## CuAl2 (I4/mcm), Ti on Cu's site
r2SCAN results
remark: not checked against measurements
Ti impurity formation energy, referenced to bulk Ti and bulk Cu: 1.36 eV

## ordinary-density a-SiO2 from a bond-switching model, with one extra Li atom, charge +1, Fermi level at the gap centre, ⟨lowest-energy site⟩ averaged over the simulation cells
r²SCAN+rVV10 on r²SCAN geometries results
remark: not checked against measurements; the glass is a bond-switching model
dissolution energy relative to bulk Li: -1.83 eV
solution energy (atomic Li reference): -3.45 eV

## interstitial Ge in amorphous Al2O3, charge +2, Fermi level at the gap centre, ⟨lowest-energy site⟩ averaged over the simulation cells
DD-PBE0 on r²SCAN geometries results
remark: not checked against measurements; a learned potential made the glass
solution energy (atomic Ge reference): -3.09 eV

## Ir (iridium) (Fm-3m), interstitial C, most favorable C site, 6-fold coordinated by Ir, μ_C = μ(diamond)
r2SCAN results
remark: this method missed its lab check on heats of solution
energy of solution ΔE_sol (ZPE not included): 2.76 eV

## TiSi2 (titanium disilicide) (Fddd), one P atom captured by the Ti monovacancy, 7 Si and 4 Ti around P, a single Si shifted from its regular site to one normally occupied by Ti, counting the energy to form the vacancy, P uptake from PH3 giving off H2, removed Ti placed in a pure Ti reservoir
r2SCAN results
remark: not checked against measurements
energy of solution ΔE_sol (ZPE not included): 4.27 eV
ZPE-corrected solution energy: 4.08 eV

## WC (tungsten carbide) (P-6m2), Mn incorporated on the C sublattice
optB86b-vdW on r²SCAN geometries results
remark: not checked against measurements
heat of solution of manganese (references: bulk Mn, diamond-phase carbon): 5.20 eV

## SiO2 (amorphous), one Xe atom, lowest-energy interstitial site of one cell, centre 3.06 Å from the nearest pristine host atom, shortest contact with the host Xe···O 3.18 Å
r²SCAN+rVV10 results
remark: not checked against measurements; a learned potential made the glass
solution energy E_sol (gas-phase reference, negative = bound): -0.17 eV
change in zero-point energy on dissolution: 0.01 eV

## interstitial Mo in amorphous MoN, starting positions at the largest voids, after relaxation, mean over sites
RPBE on r²SCAN geometries results
remark: not checked against measurements; a learned potential made the glass
dissolution energy relative to bulk Mo: 0.70 eV

## a-C:H (36 at.% H, C96H54), one H2 molecule, lowest-energy solute site in one amorphous cell, centred 2.41 Å from the nearest atom of the solute-free host, minimum solute–host separation r(H–H) = 2.23 Å
rev-vdW-DF2 on r²SCAN+rVV10 geometries results
remark: not checked against measurements; the glass is a bond-switching model
solution energy E_sol (gas-phase reference, negative = bound): -0.10 eV

## TiN (Fm-3m), Li on Ti's site, rich limits set by the pure elements or spontaneous vacancies, ignoring other compounds
r2SCAN results
remark: not checked against measurements
solution energy of Li under Ti-rich conditions, relative to bulk Li: 0.33 eV
solution energy of Li under N-rich conditions, relative to bulk Li: -1.89 eV

## Mo (molybdenum) (Im-3m), interstitial Br, lowest-energy site, Br coordinated by 5 Mo, host Mo pushed off lattice sites, relative to Br2 gas
r2SCAN results
remark: not checked against measurements; the small cell strains the interstitial, raising its energy
energy of solution ΔE_sol (ZPE not included): 8.63 eV
ZPE-corrected solution energy: 8.67 eV

## ZrN (zirconium nitride) (Fm-3m), Cu incorporated on the Zr sublattice
RPBE on r²SCAN geometries results
remark: not checked against measurements
Cu impurity formation energy, referenced to bulk Cu and bulk Zr: 3.86 eV

## added ruthenium atom in amorphous SiO2 with OH/Si = 1/6, in the 0 charge state, mean over the most stable site of each cell
PBEsol on r²SCAN geometries results
remark: not checked against measurements; the glass is a bond-switching model; this method may prefer other sites
dissolution energy relative to bulk Ru: 4.89 eV
solution energy (atomic Ru reference): -2.88 eV

## IrO2 (P42/mnm), Ru on Ir's site, rich limits set by the pure elements or spontaneous vacancies, ignoring other compounds
RPBE on r²SCAN geometries results
remark: not checked against measurements
solution energy of Ru under Ir-rich conditions, relative to bulk Ru: -0.82 eV
solution energy of Ru under O-rich conditions, relative to bulk Ru: -2.65 eV

## WSi2 (tungsten disilicide) (I4/mmm), Sn incorporated on the Si sublattice
optB86b-vdW on r²SCAN geometries results
remark: not checked against measurements; may not be converged with the cell's size
Sn impurity formation energy, referenced to bulk Sn and bulk Si: 2.19 eV

## an extra Sc atom in amorphous Si3N4, charge +1, Fermi level at mid-gap, mean over cells' lowest sites
r²SCAN+rVV10 on r²SCAN geometries results
remark: not checked against measurements; a learned potential made the glass; the guest binds to a flaw of the glass in some cells; the glass settled further in some cells
dissolution energy relative to bulk Sc: -2.12 eV
solution energy (atomic Sc reference): -6.32 eV

## an extra Cu atom in amorphous SiO2 of low density, charge 0, mean over cells' lowest sites
HSE06 on r²SCAN geometries results
remark: not checked against measurements; the glass is a bond-switching model
solution energy (atomic Cu reference): 0.27 eV

## SiO2 glass with six Si atoms per OH group (represented by Si36O75H6), one Kr atom, lowest-energy interstitial site of one cell, centre 3.16 Å from the nearest pristine host atom, shortest contact with the host Kr···O 3.23 Å
rev-vdW-DF2 on r²SCAN+rVV10 geometries results
remark: not checked against measurements; the glass is a bond-switching model
solution energy E_sol (gas-phase reference, negative = bound): -0.14 eV

## interstitial Mo in amorphous TiO2, charge +6, Fermi level at the gap centre, ⟨lowest-energy site⟩ averaged over the simulation cells
r²SCAN+rVV10 on r²SCAN geometries results
remark: not checked against measurements; a learned potential made the glass
dissolution energy relative to bulk Mo: -5.21 eV
solution energy (atomic Mo reference): -11.20 eV

## amorphous Ta2O5, one N2 molecule, at one cell's lowest site, centred 2.46 Å from the nearest atom of the undisturbed glass, closest contact N to O 2.53 Å
r²SCAN+rVV10 results
remark: not checked against measurements; a learned potential made the glass
solution energy E_sol (gas-phase reference, negative = bound): 0.23 eV
change in zero-point energy on dissolution: 0.05 eV

## IrSi (iridium monosilicide) (Pnma), one H atom captured by the Ir monovacancy, H coordinated by 1 Ir and 1 Si, vacancy formation energy included, H referenced to H2 gas and removed Ir to elemental Ir
RPBE on rescaled r²SCAN geometries results
remark: not checked against measurements
energy of solution ΔE_sol (ZPE not included): 1.75 eV
solution energy including r2SCAN zero-point energy: 1.82 eV

## Mo3Si (trimolybdenum silicide) (Pm-3n), one H atom captured by the Mo monovacancy, H coordinated by 3 Mo and 1 Si, vacancy formation energy included, H referenced to H2 gas and removed Mo to elemental Mo
PBEsol on rescaled r²SCAN geometries results
remark: not checked against measurements
energy of solution ΔE_sol (ZPE not included): 2.17 eV
solution energy including r2SCAN zero-point energy: 2.26 eV

## interstitial Rh in amorphous Al2O3, charge -1, Fermi level at the gap centre, ⟨lowest-energy site⟩ averaged over the simulation cells
r²SCAN+rVV10 on r²SCAN geometries results
remark: not checked against measurements; a learned potential made the glass
dissolution energy relative to bulk Rh: 3.85 eV
solution energy (atomic Rh reference): -1.94 eV

## interstitial Pb in amorphous InGaZnO4, charge +2, Fermi level at the gap centre, ⟨lowest-energy site⟩ averaged over the simulation cells
r²SCAN+rVV10 on r²SCAN geometries results
remark: not checked against measurements; a learned potential made the glass
dissolution energy relative to bulk Pb: -2.20 eV
solution energy (atomic Pb reference): -5.30 eV